DFT results

- pyrochlore Cd2Re2O7: DFT (r2SCAN) atomisation energy per atom 4.92 eV per atom